## AlIn2F6(0 1 0) surface (space group C2/m), 14.5 Å film
DFT-LDA results
remark: doubtful
WF: 6.1 eV

## In3MgLa2Sr2 (space group R3m)
r²SCAN+SOC results
calculated VBM–CBM gap: 0.0 eV

## InN, Na_In, 1 in 24
r²SCAN results
net spin magnetic moment per cell: 2 Bohr magnetons
largest on-site spin moment: 0.370 Bohr magnetons

## Ta2HfC2 (space group Immm)
r²SCAN results
length of lattice vector a: 3.211 angstrom
cell length b: 4.340 angstrom
c: 9.822 angstrom
mass density: 13.69 g/cm³
⟨dNN⟩: 2.199 angstrom
average distance from Hf to its 4 nearest neighbors: 2.292 angstrom

## AlWTaTi (space group P4mm)
HSE results
electronic DOS in a window of about ±0.2 eV centered on the Fermi energy: 0.395 states/eV per atom
Fermi-surface average of vF: 3.531 10⁵ m/s

## NiRh4Fe (space group Pm)
r²SCAN results
calculated VBM–CBM gap: 0.0 eV

## SrLaSi4 (space group I-4m2), (100) surface, 4.4 Å film
r²SCAN results
⟨dNN⟩: 2.543 angstrom
film thickness t from the outermost nuclear positions: 3.126 angstrom
shortest interatomic contact: 2.297 angstrom

## Sr2TaNbO6 (space group P4/mmm), neutral Nb-on-Sr antisite, 40-atom cell
r²SCAN results
average outward displacement of the defect's nearest neighbors: 0.063 angstrom
largest displacement of a host atom: 0.535 angstrom

## Pd2Nb3 (space group I4/mmm)
optB88-vdW results
electronic DOS in a window of about ±0.4 eV centered on the Fermi energy: 0.756 states/eV per atom

## Zn7S2Se5 (space group Cm), Va_Zn[0] (site 6 of 7), 42-atom cell
r²SCAN results
remark: doubtful: the moment doesn't fit the electron count, so bands are partly filled on this k-mesh
net spin magnetic moment per cell: 0.868 Bohr magnetons
largest on-site spin moment: 0.126 Bohr magnetons

## InSc5YN7 (space group R3m), Ti_Sc (site 2 of 5), 1 in 15
r²SCAN+rVV10 results
calculated maximum bandgap in the neighbourhood of the Fermi energy: 0.527 eV
calculated E_gap (HOMO-LUMO): 0.000 eV

## SnYCsCl6(11-20) surface (space group P312), 7.2 Å film
DFT-LDA results
E_vac − E_VBM: 6.9 eV

## NiLaGeN (space group P4/nmm)
GGA-PBEsol results
volume: 16 A^3/atom

## Pd2Y3Si3 (space group P21/m)
r²SCAN results
electronic DOS in a window of about ±0.4 eV centered on the Fermi energy: 0.379 states/eV per atom

## AlGa4InSb6 (space group P2), P_Sb (next to 1 Al, 2 Ga and 1 In), 1 in 24
PET-OMAD-S (machine-learned potential) results
substitution energy E_sub: -0.3 eV

## Cu4Ag5 (space group P-3m1), Va_Cu[0] (next to 3 Ag and 9 Cu), 36-atom cell, Cu-rich
PET-OMAD-S (machine-learned potential) results
formation energy: 1.0 eV